Simulation summary

Task: estimate the DFT-PBEsol result for Ti substituting for Cr in WMoCrC3 (P-6) (1 in 6).
Answer: near-Fermi-level density of states (DOS, window half-width ≈ 0.4 eV) 0.339 states/eV per atom

Q: What does DFT (LDA) give for a tin-on-gallium substitution in Mg$_{2}$Cu$_{3}$Ga (P6$_{3}$/mmc) (16.7% Sn)?
A: The near-Fermi-level density of states (DOS, window half-width ≈ 0.4 eV) is 0.256 states/eV per atom.

Task: estimate the hybrid DFT (HSE06) result for Si$_{11}$C (P$\bar{4}$m2).
Answer: near-Fermi-level density of states (DOS, window half-width ≈ 0.4 eV) 0.019 states/eV per atom

Q: What does DFT (r2SCAN) give for a neutral Mo vacancy (site 2 of 2) in NbMo5Ir2 (P-4m2) (32-atom cell)?
A: The near-Fermi-level density of states (DOS, window half-width ≈ 0.4 eV) is 0.981 states/eV per atom.

Q: What does BEEF-vdW give for Cs$_{2}$RhBr$_{5}$ (P4/mmm)?
A: The near-Fermi-level density of states (DOS, window half-width ≈ 0.4 eV) is 0.963 states/eV per atom.

Task: estimate the BEEF-vdW result for a neutral missing indium atom (next to 4 Au, 3 Sb and 3 Sn) in Au$_{4}$In$_{3}$SnSb$_{4}$ (Cm) (36-atom cell).
Answer: near-Fermi-level density of states (DOS, window half-width ≈ 0.4 eV) 0.389 states/eV per atom

Q: What does hybrid DFT (HSE06) give for an iron-on-nickel substitution in Hf$_{3}$NiSi$_{3}$ (C2/m) (1 in 6)?
A: The near-Fermi-level density of states (DOS, window half-width ≈ 0.4 eV) is 0.321 states/eV per atom.

Task: estimate the DFT-PBEsol result for DyFe4Si2 (P42/mnm, No. 136).
Answer: near-Fermi-level density of states (DOS, window half-width ≈ 0.4 eV) 1.455 states/eV per atom, spin polarization around the Fermi energy -46.39 % and largest local magnetic moment (spin contribution) 4.770 μB

Task: estimate the hybrid DFT (HSE06) result for ordered InTe$_{0.5}$Se$_{0.5}$ (R$\bar{3}$m).
Answer: near-Fermi-level density of states (DOS, window half-width ≈ 0.4 eV) 0.422 states/eV per atom

Q: What does DFT (r2SCAN) give for a neutral missing lanthanum atom in LaY$_{2}$In (I$\bar{4}$m2) (36-atom cell)?
A: The near-Fermi-level density of states (DOS, window half-width ≈ 0.4 eV) is 1.135 states/eV per atom.

Q: What does rVV10 give for MnCoNiSe$_{3}$ (P2$_{1}$/m) (remark: doubtful)?
A: The near-Fermi-level density of states (DOS, window half-width ≈ 0.4 eV) is 0.718 states/eV per atom, the spin polarization around the Fermi energy is 19.87 %, the Voigt–Reuss–Hill shear modulus is 19.35 GPa, the Young's modulus E in the Hill approximation is 49.57 GPa, the largest local magnetic moment (spin contribution) is 2.763 μB and the Poisson's ratio (Hill) is 0.281.

Q: What does DFT (r2SCAN) give for a neutral missing hafnium atom in ordered Hf$_{0.5}$Zr$_{0.5}$Sb$_{0.5}$As$_{0.5}$ (P$\bar{6}$m2) (32-atom cell)?
A: The near-Fermi-level density of states (DOS, window half-width ≈ 0.4 eV) is 0.414 states/eV per atom.

Task: estimate the WC result for TiAl$_{4}$ (I4/m).
Answer: near-Fermi-level density of states (DOS, window half-width ≈ 0.4 eV) 0.633 states/eV per atom

Q: What does HISS give for a neutral Ga-on-Ag antisite (site 1 of 3) in La2Ag4ZnGa3 (P-4m2) (30-atom cell)?
A: The near-Fermi-level density of states (DOS, window half-width ≈ 0.4 eV) is 0.460 states/eV per atom.

Q: What does DFT (LDA) give for a neutral Pt vacancy in Y4PtSe2S (P2/m) (32-atom cell)?
A: The near-Fermi-level density of states (DOS, window half-width ≈ 0.4 eV) is 0.567 states/eV per atom.

Q: What does DFT-PBEsol give for a germanium-on-aluminum substitution (site 2 of 2) in ordered CoGa$_{0.25}$Al$_{0.75}$ (Pmmm) (1 in 12)?
A: The near-Fermi-level density of states (DOS, window half-width ≈ 0.4 eV) is 0.591 states/eV per atom.

Q: What does DFT (LDA) give for a chromium-on-molybdenum substitution (site 2 of 2) in VMo$_{2}$TaS$_{8}$ (Pmm2) (1 in 4)?
A: The near-Fermi-level density of states (DOS, window half-width ≈ 0.4 eV) is 0.562 states/eV per atom, the cell spin magnetic moment is 0.001 μB and the largest local magnetic moment (spin contribution) is 0.001 μB.

Q: What does r²SCAN+SOC give for a mercury-on-gold substitution in CaAu$_{2}$In (Fm$\bar{3}$m) (1 in 16)?
A: The near-Fermi-level density of states (DOS, window half-width ≈ 0.4 eV) is 0.354 states/eV per atom.

Task: estimate the TASK result for Y$_{3}$PdPtCd$_{4}$ (Cm).
Answer: near-Fermi-level density of states (DOS, window half-width ≈ 0.4 eV) 0.392 states/eV per atom

Q: What does SOGGA give for neutral oxygen in an interstitial position in Sr$_{2}$Au$_{2}$Al (Fdd2) (30-atom cell)?
A: The near-Fermi-level density of states (DOS, window half-width ≈ 0.4 eV) is 0.509 states/eV per atom.

Q: What does DFT-PBEsol give for a copper-on-silicon substitution in D03 Fe$_{3}$Si (12.5% Cu)?
A: The near-Fermi-level density of states (DOS, window half-width ≈ 0.4 eV) is 0.987 states/eV per atom, the spin polarization around the Fermi energy is 12.04 %, the cell spin magnetic moment is 39.78 μB and the largest local magnetic moment (spin contribution) is 2.470 μB.

Task: estimate the r²SCAN+rVV10 result for an aluminum-on-platinum substitution in RhPtSi (F$\bar{4}$3m) (1 in 8).
Answer: near-Fermi-level density of states (DOS, window half-width ≈ 0.4 eV) 0.239 states/eV per atom

Q: What does mBEEF give for Cu6BiAsTe8 (Amm2)?
A: The near-Fermi-level density of states (DOS, window half-width ≈ 0.4 eV) is 0.463 states/eV per atom.

Task: estimate the HISS result for Y$_{8}$Pt$_{3}$PSe$_{4}$ (R$\bar{3}$m).
Answer: near-Fermi-level density of states (DOS, window half-width ≈ 0.4 eV) 0.515 states/eV per atom

Q: What does r²SCAN-L give for an aluminum-on-indium substitution (next to 3 Cu and 7 Ni) in Ni$_{5}$Cu$_{3}$In$_{4}$ (P2/m) (1 in 8)?
A: The near-Fermi-level density of states (DOS, window half-width ≈ 0.4 eV) is 0.526 states/eV per atom.

Q: What does DFT (r2SCAN) give for a chlorine-on-oxygen substitution in fluorite PuO$_{2}$ (1 in 16) (remark: doubtful)?
A: The near-Fermi-level density of states (DOS, window half-width ≈ 0.4 eV) is 0.630 states/eV per atom and the spin polarization around the Fermi energy is 100 %.

Task: estimate the mBEEF result for HfMn$_{4}$As$_{2}$ (P4$_{2}$/mnm).
Answer: near-Fermi-level density of states (DOS, window half-width ≈ 0.4 eV) 0.666 states/eV per atom, spin polarization around the Fermi energy -16.35 % and largest local magnetic moment (spin contribution) 1.630 μB

Q: What does hybrid DFT (HSE06) give for SrRhPF (P4/nmm)?
A: The near-Fermi-level density of states (DOS, window half-width ≈ 0.4 eV) is 0.363 states/eV per atom.

Task: estimate the WC result for MoIr3 (P63/mmc).
Answer: near-Fermi-level density of states (DOS, window half-width ≈ 0.4 eV) 0.627 states/eV per atom

Q: What does hybrid DFT (HSE06) give for a neutral missing copper atom (next to 2 P and 2 Si) in Ca$_{2}$Cu$_{4}$Si$_{3}$P (P4mm) (30-atom cell)?
A: The near-Fermi-level density of states (DOS, window half-width ≈ 0.4 eV) is 0.221 states/eV per atom.

Q: What does DFT-PBEsol give for Sc$_{2}$InAlC (P4/mmm)?
A: The near-Fermi-level density of states (DOS, window half-width ≈ 0.4 eV) is 0.269 states/eV per atom, the Voigt–Reuss–Hill shear modulus is 84.90 GPa, the Young's modulus E in the Hill approximation is 202.9 GPa, the elastic stiffness c11 is 234.7 GPa, the elastic stiffness c12 is 21.42 GPa and the elastic stiffness c13 is 70.79 GPa.

Q: What does HSE12s give for a platinum-on-aluminum substitution in PdAl$_{2}$ (Fm$\bar{3}$m) (1 in 32) (remark: doubtful)?
A: The near-Fermi-level density of states (DOS, window half-width ≈ 0.4 eV) is 0.312 states/eV per atom.